DFT results

a single Cu adatom on Cu(111) with W in a quarter of its top layer | DFT (PBEsol) (remark: the same calculation in r2SCAN+rVV10 missed its lab check on metal adatoms; the added element's arrangement is assumed) | atomic adsorption energy with respect to the isolated atom (negative means binding): -3.261 eV